First-principles data

bare Si(100) p(2×2) surface with tilted dimers, Si atom (bonded to 2 H and 2 N) of intact adsorbed SiH2(NHtBu)2, coverage 0.42 per nm² by PBEsol ΔSCF on r2SCAN+rVV10 geometries (remark: its lab check passed, but had no case like this; at best metastable, as a reacted form is lower) -> Si 2p3/2 BE (vs. E<sub>vac</sub> of the adsorbate-free surface, one-point calibration to experiment) 106.30 eV, ΔE<sub>B</sub>(Si 2p3/2) relative to the substrate line 1.96 eV
m-hafnium(IV) oxide, fluorine interstitial complexed with sulfur on the oxygen site, charge 0, spin 1/2, on the O site with 3 Hf at a mean 2.08 Å, about C1 symmetry, nucleus: Hf with 7 O at 2.10 to 2.25 Å and 1 S at 2.55 Å, 2.55 Å from the atom with the most spin by PBEsol on HSE06 geometries (remark: this charge is never the stable one) -> spin density integrated over the atom's Voronoi cell 0.000 electrons
α-cristobalite SiO<sub>2</sub>(101) with a single-silanol density of 4.9 nm⁻², band of the skeletal bend at N bonded to two C and Sn (mixed with the Sn-N stretch of N bonded to two C and Sn; skeletal bend at Sn bonded to three N and O; one mode per cell) at the reacting site after the step O-SiMe3* + Sn(NMe2)4 → O-Sn(NMe2)3* + SiMe3(NMe2) (earlier: SiMe3(NMe2) binds at O-H and loses NMe2 as HNMe2), 1.6 nm² cell by r2SCAN+rVV10 (remark: such values missed their lab check in r2SCAN+rVV10; the product may have lower forms) -> harmonic vibrational frequency 320 1/cm, harmonic frequency of the deuterated isotopologue (D replacing H) 284 1/cm
reaction IrF6(g) + Zn(C2H5)2(g) → Ir(s) + Zn(g) + 2 C2H2(g) + 6 HF(g) by CCSD(T) with measured sublimation enthalpies -> enthalpy of reaction at 298 K -2.04 eV
cubic Sc2O3 (Ia-3), Mg on Sc's site next to interstitial H, charge 0, C1 symmetry, local vibrational mode: the 2nd highest of 3, a bend or wag of H across its bond to O by r2SCAN meta-GGA -> harmonic frequency 1192 1/cm, ω<sub>harm</sub> (defect H → D) 863 1/cm
SiOₓ (amorphous, x = 1.75, cell formula Si<sub>40</sub>O<sub>70</sub>), reaction Si-Si + HCl → Si-Cl + H-Si of one molecule with one Si-Si bond, at one 2.34 Å bond picked as typical, with the attacked Si bonded to 3 O and 1 Si, and the leaving Si to 3 O and 1 Si at angles of 102°, 115° and 120° to the bond, at the transition state by r2SCAN+rVV10 (remark: the glass is a bond-switching model; other bonds change too; the highest of 2 saddles) -> imaginary vibrational frequency with the remaining glass atoms frozen 657 1/cm, internuclear distance r(Si–Si), attacked atom to leaving atom 2.67 Å, d(Si–Cl) between the attacked atom and the Cl from the molecule 2.98 Å, interatomic distance between the reacting molecule's Cl and the migrating H 1.81 Å, d(Si_leaving–H_transferred) 1.67 Å
rutile tin(IV) oxide, tin vacancy complexed with tantalum on the tin site, charge -2, spin 1/2, about C1 symmetry, nucleus: Sn with 6 O at 2.05 to 2.08 Å, 3.98 Å from the atom with the most spin by DD-PBE0 on HSE06 geometries -> spin density integrated over the atom's Voronoi cell 0.000 electrons
Ni<sub>2</sub>Al<sub>3</sub> (P-3m1, no. 164), Ag solute, rich limits set by the pure elements or spontaneous vacancies, ignoring other compounds by RPBE on r2SCAN geometries (remark: the same calculation in r2SCAN missed its lab check; this route is in doubt) -> activation energy for Ni-vacancy-mediated diffusion at equilibrium under Ni-rich conditions, referenced to the most stable site 5.39 eV, activation energy for Al-vacancy-mediated diffusion at equilibrium under Ni-rich conditions, referenced to the most stable site 2.46 eV, activation energy for Ni-vacancy-mediated diffusion at equilibrium under Al-rich conditions, referenced to the most stable site 2.84 eV, activation energy for Al-vacancy-mediated diffusion at equilibrium under Al-rich conditions, referenced to the most stable site 4.87 eV
clean rutile TiO<sub>2</sub>(110), ordered monolayer of the amine C6H7N (R-NH2 → RNH2*, R = phenyl), 2.61 molecules per nm², 1 per cell by rev-vdW-DF2 (remark: this kind of calculation missed its lab check; sensitive to the slab's thickness; such changes were mostly too negative) -> coating-induced work function change Δφ from the vacuum level shift under flat-band conditions -1.44 eV
clean Al(111), Cl atom (bonded to Si; one of 4 alike) of intact adsorbed Si2Cl6, coverage 0.91 per nm² by r2SCAN ΔSCF on r2SCAN+rVV10 geometries (remark: not checked against measurements; partly dissociated, with a bond stretched by over 18%; at best metastable, as a reacted form is lower) -> Cl 2p3/2 BE shift, initial-state part (adsorbate-free surface WF added, reference: Cl bonded to Si in gas-phase Si<sub>2</sub>Cl<sub>6</sub>) -0.83 eV
one Nb atom adsorbed on O-covered TiN(111) (1 ML O at the positions of the next N plane) by RPBE (remark: the same calculation in r2SCAN+rVV10 missed its lab check on barriers; an idealized termination) -> surface migration energy by the hopping mechanism, easiest direction 1.532 eV
hydroxylated (0001) surface of α-Al<sub>2</sub>O<sub>3</sub> at a bridging OH coverage of 15.3 nm⁻², band of the O-H stretch of hydrogen-bonded OH bonded to two Al (one mode per cell) at the reacting site before the step Ru(chd)(CO)3 → Ru(chd)(CO)2* + CO (chd = 1,3-cyclohexadiene), 1.4 nm² cell by DFT (PBEsol) (remark: not checked against measurements) -> integrated IR absorption intensity per cell, polarised along the surface normal 0.2 km/mol